| compound | symmetry | method | remark | result |
|---|---|---|---|---|
| Ag11CuSn4 | Pm | SevenNet-0 (machine-learned potential) | - | volume 19 Å³/atom |
| tetragonal Cs₂RbNiF₅ | P4/mbm, #127 | PBE+U | - | lattice constant a 7.859 Å; lattice constant c 6.747 Å |
| orthorhombic TiV₂NbO₈ | Immm, #71 | PBEsol | - | lattice constant a 5.867 Å; lattice constant b 6.514 Å; lattice constant c 6.539 Å; density 4.926 g/cm³; mean distance to the nearest neighbour 1.946 Å |
| cubic LiLu₄GaS₈ | F-43m, #216 | optB88-vdW | doubtful: the gap is so narrow that the bands may be inverted | mean electron effective mass 0.21 m_e |